- silver indium gallium telluride (Ag₂InGaTe₄) (space group I4̄), Ti atom occupying a Ga lattice site, 1 of 5 replaced: GGA-PBE net spin moment of the cell 0.989 μB, largest spin moment on one atom 0.870 μB
- alpha-lithium gallate, N atom occupying an O lattice site, 1 of 14 replaced: mBJ net spin moment of the cell 1 μB, largest spin moment on one atom 0.578 μB
- ordered Ge₀.₉₃₇₅Si₀.₀₆₂₅ (space group P3m1), neutral Ge vacancy defect (site 3 of 15), supercell size: 48 atoms: GGA-PBE (remark: doubtful: the moment doesn't fit the electron count, so bands are partly filled on this k-mesh) net spin moment of the cell 0.667 μB, largest spin moment on one atom 0.060 μB
- gallium aluminum nitride (Ga₂AlN₃) (space group P3m1), neutral N vacancy defect (site 2 of 6), supercell size: 48 atoms: GGA-PBEsol (remark: doubtful) net spin moment of the cell 0.250 μB, largest spin moment on one atom 0.015 μB
- Na₂GeO₃ (sodium germanate) (space group Cm), Ga atom occupying a Ge lattice site, 1 of 6 replaced: GGA-PBEsol net spin moment of the cell 1 μB, largest spin moment on one atom 0.311 μB
- stishovite (silica), Bi atom occupying a Si lattice site, 1 of 8 replaced: GGA-PBEsol (remark: doubtful) net spin moment of the cell 0.498 μB, largest spin moment on one atom 0.135 μB
- YAl3O6 (space group R3), neutral Y vacancy, 40-atom cell: revPBE net spin moment of the cell 3 μB, largest spin moment on one atom 0.512 μB
- magnesium cadmium tin oxide (MgCdSn₂O₆) (space group R3), vanadium atom occupying a Sn lattice site (site 2 of 2), 1 of 8 replaced: GGA-PBE net spin moment of the cell 0.925 μB, largest spin moment on one atom 0.874 μB